Q: What does DFT (PBEsol) give for a neutral As-on-Si antisite in Cs2SiAs2 (Ibam) (30-atom cell, from the pure elements)?
A: The E_f is 1.15 eV.